First-principles data

compound  symmetry  case  theory  remark  substitution energy [eV]
Mg2Ga2Al3  No. 12  Si_Ga, sublattice concentration 1/8  r2SCAN  -  0.29
rutile tin dioxide  No. 136  Te_Sn, sublattice concentration 1/8  r2SCAN+rVV10  doubtful: it includes the strain energy of another functional's geometry  3.63
Y3RhGe3  No. 2  In_Ge (next to 1 Ge, 3 Rh and 5 Y), sublattice concentration 1/12  HSE06  doubtful: it includes the strain energy of another functional's geometry  1.09
MgCdZn2Se4  No. 25  In_Mg, sublattice concentration 1/4  r2SCAN+SOC  doubtful: it includes the strain energy of another functional's geometry  2.65
strontium orthogermanate (Sr2GeO4)  No. 14  Ru_Ge, sublattice concentration 1/4  SCAN+rVV10  doubtful: it includes the strain energy of another functional's geometry  4.10
YSi3  No. 139  Sc_Y (17-fold site), sublattice concentration 1/8  PBEsol+SOC  -  0.42
Sc2GaAl3N6  No. 156  S_N (site 5 of 6), sublattice concentration 1/24  LDA  doubtful: it includes the strain energy of another functional's geometry  2.79
Co2AlSi2  No. 164  Cu_Al, sublattice concentration 1/6  PBEsol  -  1.29